Simulation summary

DFT-PBE gives the (001) surface of Mn [P4132] (4.4 Å film) (remark: doubtful) a mean density of states in a window of roughly ±0.2 eV centred on EF of 1.509 states/eV per atom.